Calculated properties

We ran DFT-PBE on RbNaHI (space group P4mm) and found that its V/N is 35 A^3/atom. We ran SevenNet-0 (machine-learned potential) on HfZrW2Cr2 (space group Imm2) and found that its Hill shear modulus is 42.36 GPa, its polycrystalline Young's modulus (Hill) is 118.6 GPa, its VRH Poisson's ratio is 0.400, its speed of sound (longitudinal, polycrystalline) is 4.580 km/s, its transverse acoustic velocity vT in polycrystalline form is 1.869 km/s and its θD^el is 245.3 K. We ran PW91 on L12 Pt3Sn and found that its lowest zone-centre optic mode frequency (negative when imaginary) is 80.17 cm^-1. When PbZnSe2 (space group P3m1) is calculated with DFT-PBEsol (remark: without LO-TO splitting), the maximum zone-center phonon frequency (no LO-TO splitting) is 209 cm^-1.